With r2SCAN meta-GGA, we obtain for AsCdGeP in I2_12_12_1 a u_rms(As) along a at 298 K of 0.094 angstrom, a r.m.s. amplitude of vibration of arsenic parallel to the b axis at 298 K of 0.095 angstrom, a square root of the c-axis mean-square displacement (MSD) of As at 298 K of 0.097 angstrom, a u_rms(P) along a at 298 K of 0.093 angstrom, a r.m.s. amplitude of vibration of phosphorus parallel to the b axis at 298 K of 0.092 angstrom and a square root of the c-axis mean-square displacement (MSD) of P at 298 K of 0.099 angstrom.
Calculations on HLiO3PTl in C2 with r²SCAN+rVV10 yield a u_rms(Li) along a at 298 K of 0.151 angstrom, a r.m.s. amplitude of vibration of lithium parallel to the b axis at 298 K of 0.127 angstrom, a square root of the c-axis mean-square displacement (MSD) of Li at 298 K of 0.127 angstrom, a u_rms(Tl) along a at 298 K of 0.147 angstrom, a r.m.s. amplitude of vibration of thallium parallel to the b axis at 298 K of 0.148 angstrom and a square root of the c-axis mean-square displacement (MSD) of Tl at 298 K of 0.144 angstrom.
Calculations on F6IrRu in P312 with r2SCAN meta-GGA yield a square root of the c-axis mean-square displacement (MSD) of Ru at 298 K of 0.065 angstrom, a Ru RMS displacement ⊥ c at 298 K of 0.066 angstrom, a square root of the c-axis mean-square displacement (MSD) of Ir at 298 K of 0.063 angstrom, an Ir RMS displacement ⊥ c at 298 K of 0.065 angstrom, a square root of the c-axis mean-square displacement (MSD) of F at 298 K of 0.108 angstrom and a F RMS displacement ⊥ c at 298 K of 0.095 angstrom.
With r²SCAN+rVV10, we obtain for γ-GeSe4Sr2 a u_rms(Se) along a at 298 K of 0.117 angstrom, a r.m.s. amplitude of vibration of selenium parallel to the b axis at 298 K of 0.121 angstrom and a square root of the c-axis mean-square displacement (MSD) of Se at 298 K of 0.115 angstrom.
Calculations on HgCo(SCN)4 in I-4 with r2SCAN meta-GGA yield a square root of the c-axis mean-square displacement (MSD) of Hg at 298 K of 0.244 angstrom, a Hg RMS displacement ⊥ c at 298 K of 0.170 angstrom, a square root of the c-axis mean-square displacement (MSD) of Co at 298 K of 0.209 angstrom, a Co RMS displacement ⊥ c at 298 K of 0.166 angstrom, a square root of the c-axis mean-square displacement (MSD) of C at 298 K of 0.203 angstrom and a C RMS displacement ⊥ c at 298 K of 0.172 angstrom.
Calculations on La2NiO6Ru in P2_1/c with r²SCAN+U yield a u_rms(La) along a at 298 K of 0.077 angstrom, a r.m.s. amplitude of vibration of lanthanum parallel to the b axis at 298 K of 0.080 angstrom, a square root of the c-axis mean-square displacement (MSD) of La at 298 K of 0.075 angstrom, a u_rms(Ni) along a at 298 K of 0.067 angstrom, a r.m.s. amplitude of vibration of nickel parallel to the b axis at 298 K of 0.069 angstrom and a square root of the c-axis mean-square displacement (MSD) of Ni at 298 K of 0.067 angstrom.
Calculations on F3ORu in P2_12_12_1 with r2SCAN meta-GGA yield a u_rms(F) along a at 298 K of 0.109 angstrom, a r.m.s. amplitude of vibration of fluorine parallel to the b axis at 298 K of 0.107 angstrom and a square root of the c-axis mean-square displacement (MSD) of F at 298 K of 0.109 angstrom.
With r2SCAN meta-GGA, we obtain for Na2S4O6·2H2O in C2 a u_rms(S) along a at 298 K of 0.142 angstrom, a r.m.s. amplitude of vibration of sulfur parallel to the b axis at 298 K of 0.140 angstrom, a square root of the c-axis mean-square displacement (MSD) of S at 298 K of 0.135 angstrom, a u_rms(O) along a at 298 K of 0.179 angstrom, a r.m.s. amplitude of vibration of oxygen parallel to the b axis at 298 K of 0.154 angstrom and a square root of the c-axis mean-square displacement (MSD) of O at 298 K of 0.169 angstrom.
Calculations on AsCrO6Sr in P312 with r²SCAN+U yield a square root of the c-axis mean-square displacement (MSD) of O at 298 K of 0.091 angstrom and an O RMS displacement ⊥ c at 298 K of 0.086 angstrom.
With r2SCAN meta-GGA, we obtain for GePN3 in P21 a u_rms(Ge) along a at 298 K of 0.058 angstrom, a r.m.s. amplitude of vibration of germanium parallel to the b axis at 298 K of 0.054 angstrom, a square root of the c-axis mean-square displacement (MSD) of Ge at 298 K of 0.057 angstrom, a u_rms(P) along a at 298 K of 0.054 angstrom, a r.m.s. amplitude of vibration of phosphorus parallel to the b axis at 298 K of 0.050 angstrom and a square root of the c-axis mean-square displacement (MSD) of P at 298 K of 0.053 angstrom.
With r²SCAN+U, we obtain for Mn(CO3)2 in P21/c a u_rms(Mn) along a at 298 K of 0.057 angstrom, a r.m.s. amplitude of vibration of manganese parallel to the b axis at 298 K of 0.085 angstrom, a square root of the c-axis mean-square displacement (MSD) of Mn at 298 K of 0.060 angstrom, a u_rms(C) along a at 298 K of 0.067 angstrom, a r.m.s. amplitude of vibration of carbon parallel to the b axis at 298 K of 0.087 angstrom and a square root of the c-axis mean-square displacement (MSD) of C at 298 K of 0.072 angstrom.
With r²SCAN+rVV10, we obtain for AlSbSr2Te5 in Cmc2_1 a u_rms(Sb) along a at 298 K of 0.107 angstrom, a r.m.s. amplitude of vibration of antimony parallel to the b axis at 298 K of 0.117 angstrom, a square root of the c-axis mean-square displacement (MSD) of Sb at 298 K of 0.122 angstrom, a u_rms(Te) along a at 298 K of 0.107 angstrom, a r.m.s. amplitude of vibration of tellurium parallel to the b axis at 298 K of 0.119 angstrom and a square root of the c-axis mean-square displacement (MSD) of Te at 298 K of 0.116 angstrom.
With r²SCAN+rVV10, we obtain for In2MnS3Se in P1 a u_rms(Mn) along a at 298 K of 0.123 angstrom, a r.m.s. amplitude of vibration of manganese parallel to the b axis at 298 K of 0.120 angstrom, a square root of the c-axis mean-square displacement (MSD) of Mn at 298 K of 0.124 angstrom, a u_rms(In) along a at 298 K of 0.122 angstrom, a r.m.s. amplitude of vibration of indium parallel to the b axis at 298 K of 0.122 angstrom and a square root of the c-axis mean-square displacement (MSD) of In at 298 K of 0.116 angstrom.
With r2SCAN meta-GGA, we obtain for LiO6TaTe in R3 a square root of the c-axis mean-square displacement (MSD) of Li at 298 K of 0.147 angstrom, a Li RMS displacement ⊥ c at 298 K of 0.102 angstrom, a square root of the c-axis mean-square displacement (MSD) of Ta at 298 K of 0.052 angstrom, a Ta RMS displacement ⊥ c at 298 K of 0.052 angstrom, a square root of the c-axis mean-square displacement (MSD) of Te at 298 K of 0.047 angstrom and a Te RMS displacement ⊥ c at 298 K of 0.050 angstrom.
Calculations on Ag2BaSe2SiTe2 in C2 with r²SCAN+rVV10 yield a u_rms(Se) along a at 298 K of 0.118 angstrom, a r.m.s. amplitude of vibration of selenium parallel to the b axis at 298 K of 0.115 angstrom and a square root of the c-axis mean-square displacement (MSD) of Se at 298 K of 0.123 angstrom.
Calculations on TlCuPO4 in C2/c with r2SCAN meta-GGA yield a u_rms(Tl) along a at 298 K of 0.132 angstrom, a r.m.s. amplitude of vibration of thallium parallel to the b axis at 298 K of 0.158 angstrom, a square root of the c-axis mean-square displacement (MSD) of Tl at 298 K of 0.145 angstrom, a u_rms(Cu) along a at 298 K of 0.102 angstrom, a r.m.s. amplitude of vibration of copper parallel to the b axis at 298 K of 0.091 angstrom and a square root of the c-axis mean-square displacement (MSD) of Cu at 298 K of 0.106 angstrom.
With r2SCAN meta-GGA, we obtain for beta-O6P2Zn a u_rms(Zn) along a at 298 K of 0.109 angstrom, a r.m.s. amplitude of vibration of zinc parallel to the b axis at 298 K of 0.111 angstrom, a square root of the c-axis mean-square displacement (MSD) of Zn at 298 K of 0.122 angstrom, a u_rms(P) along a at 298 K of 0.100 angstrom, a r.m.s. amplitude of vibration of phosphorus parallel to the b axis at 298 K of 0.101 angstrom and a square root of the c-axis mean-square displacement (MSD) of P at 298 K of 0.099 angstrom.
Calculations on Ba2BiInS5 in Cmc2_1 with r²SCAN+rVV10 yield a u_rms(In) along a at 298 K of 0.094 angstrom, a r.m.s. amplitude of vibration of indium parallel to the b axis at 298 K of 0.117 angstrom, a square root of the c-axis mean-square displacement (MSD) of In at 298 K of 0.106 angstrom, a u_rms(S) along a at 298 K of 0.102 angstrom, a r.m.s. amplitude of vibration of sulfur parallel to the b axis at 298 K of 0.111 angstrom and a square root of the c-axis mean-square displacement (MSD) of S at 298 K of 0.108 angstrom.
Calculations on BaMn2O9P2 in C2 with r²SCAN+U yield a u_rms(P) along a at 298 K of 0.073 angstrom, a r.m.s. amplitude of vibration of phosphorus parallel to the b axis at 298 K of 0.078 angstrom, a square root of the c-axis mean-square displacement (MSD) of P at 298 K of 0.083 angstrom, a u_rms(O) along a at 298 K of 0.099 angstrom, a r.m.s. amplitude of vibration of oxygen parallel to the b axis at 298 K of 0.104 angstrom and a square root of the c-axis mean-square displacement (MSD) of O at 298 K of 0.102 angstrom.
With r2SCAN meta-GGA, we obtain for BiRuO4 in Pc a u_rms(O) along a at 298 K of 0.096 angstrom, a r.m.s. amplitude of vibration of oxygen parallel to the b axis at 298 K of 0.095 angstrom and a square root of the c-axis mean-square displacement (MSD) of O at 298 K of 0.085 angstrom.
Calculations on As2SSe2 in C2/m with r²SCAN+rVV10 yield a u_rms(S) along a at 298 K of 0.109 angstrom, a r.m.s. amplitude of vibration of sulfur parallel to the b axis at 298 K of 0.105 angstrom and a square root of the c-axis mean-square displacement (MSD) of S at 298 K of 0.118 angstrom.
Calculations on O9P2Ti2 in P-1 with r2SCAN meta-GGA yield a u_rms(Ti) along a at 298 K of 0.086 angstrom, a r.m.s. amplitude of vibration of titanium parallel to the b axis at 298 K of 0.085 angstrom, a square root of the c-axis mean-square displacement (MSD) of Ti at 298 K of 0.082 angstrom, a u_rms(P) along a at 298 K of 0.078 angstrom, a r.m.s. amplitude of vibration of phosphorus parallel to the b axis at 298 K of 0.092 angstrom and a square root of the c-axis mean-square displacement (MSD) of P at 298 K of 0.077 angstrom.
With r2SCAN meta-GGA, we obtain for AsAuGe in C2 a u_rms(Au) along a at 298 K of 0.091 angstrom, a r.m.s. amplitude of vibration of gold parallel to the b axis at 298 K of 0.074 angstrom, a square root of the c-axis mean-square displacement (MSD) of Au at 298 K of 0.073 angstrom, a u_rms(Ge) along a at 298 K of 0.094 angstrom, a r.m.s. amplitude of vibration of germanium parallel to the b axis at 298 K of 0.077 angstrom and a square root of the c-axis mean-square displacement (MSD) of Ge at 298 K of 0.074 angstrom.
Calculations on AlAsGa2Te3 in Cm with r²SCAN+rVV10 yield a u_rms(As) along a at 298 K of 0.096 angstrom, a r.m.s. amplitude of vibration of arsenic parallel to the b axis at 298 K of 0.098 angstrom, a square root of the c-axis mean-square displacement (MSD) of As at 298 K of 0.098 angstrom, a u_rms(Te) along a at 298 K of 0.105 angstrom, a r.m.s. amplitude of vibration of tellurium parallel to the b axis at 298 K of 0.121 angstrom and a square root of the c-axis mean-square displacement (MSD) of Te at 298 K of 0.106 angstrom.
Calculations on Br6CrRh in C2 with r²SCAN+U+rVV10 yield a u_rms(Cr) along a at 298 K of 0.096 angstrom, a r.m.s. amplitude of vibration of chromium parallel to the b axis at 298 K of 0.096 angstrom, a square root of the c-axis mean-square displacement (MSD) of Cr at 298 K of 0.113 angstrom, a u_rms(Rh) along a at 298 K of 0.090 angstrom, a r.m.s. amplitude of vibration of rhodium parallel to the b axis at 298 K of 0.090 angstrom and a square root of the c-axis mean-square displacement (MSD) of Rh at 298 K of 0.106 angstrom.
Calculations on Al3CuSe5 in P1 with r2SCAN meta-GGA yield a u_rms(Cu) along a at 298 K of 0.134 angstrom, a r.m.s. amplitude of vibration of copper parallel to the b axis at 298 K of 0.128 angstrom, a square root of the c-axis mean-square displacement (MSD) of Cu at 298 K of 0.141 angstrom, a u_rms(Al) along a at 298 K of 0.099 angstrom, a r.m.s. amplitude of vibration of aluminum parallel to the b axis at 298 K of 0.098 angstrom and a square root of the c-axis mean-square displacement (MSD) of Al at 298 K of 0.100 angstrom.
With r2SCAN meta-GGA, we obtain for Cd2O3Zn in Imm2 a u_rms(O) along a at 298 K of 0.111 angstrom, a r.m.s. amplitude of vibration of oxygen parallel to the b axis at 298 K of 0.105 angstrom and a square root of the c-axis mean-square displacement (MSD) of O at 298 K of 0.114 angstrom.
With r²SCAN+U, we obtain for CrTiO3 in P1 a u_rms(Cr) along a at 298 K of 0.055 angstrom, a r.m.s. amplitude of vibration of chromium parallel to the b axis at 298 K of 0.054 angstrom, a square root of the c-axis mean-square displacement (MSD) of Cr at 298 K of 0.056 angstrom, a u_rms(Ti) along a at 298 K of 0.060 angstrom, a r.m.s. amplitude of vibration of titanium parallel to the b axis at 298 K of 0.059 angstrom and a square root of the c-axis mean-square displacement (MSD) of Ti at 298 K of 0.060 angstrom.
Calculations on BFKO4P in Cc with r2SCAN meta-GGA yield a u_rms(F) along a at 298 K of 0.125 angstrom, a r.m.s. amplitude of vibration of fluorine parallel to the b axis at 298 K of 0.131 angstrom and a square root of the c-axis mean-square displacement (MSD) of F at 298 K of 0.111 angstrom.
Calculations on As2F12Pd in P-1 with r²SCAN+rVV10 yield a u_rms(F) along a at 298 K of 0.145 angstrom, a r.m.s. amplitude of vibration of fluorine parallel to the b axis at 298 K of 0.165 angstrom and a square root of the c-axis mean-square displacement (MSD) of F at 298 K of 0.145 angstrom.
With r2SCAN meta-GGA, we obtain for F6IrMg in P312 a square root of the c-axis mean-square displacement (MSD) of Mg at 298 K of 0.082 angstrom, a Mg RMS displacement ⊥ c at 298 K of 0.090 angstrom, a square root of the c-axis mean-square displacement (MSD) of Ir at 298 K of 0.072 angstrom, an Ir RMS displacement ⊥ c at 298 K of 0.076 angstrom, a square root of the c-axis mean-square displacement (MSD) of F at 298 K of 0.110 angstrom and a F RMS displacement ⊥ c at 298 K of 0.106 angstrom.
With r2SCAN meta-GGA, we obtain for K2La(NO3)5·2H2O in Fdd2 a u_rms(N) along a at 298 K of 0.157 angstrom, a r.m.s. amplitude of vibration of nitrogen parallel to the b axis at 298 K of 0.142 angstrom, a square root of the c-axis mean-square displacement (MSD) of N at 298 K of 0.147 angstrom, a u_rms(H) along a at 298 K of 0.208 angstrom, a r.m.s. amplitude of vibration of hydrogen parallel to the b axis at 298 K of 0.189 angstrom and a square root of the c-axis mean-square displacement (MSD) of H at 298 K of 0.213 angstrom.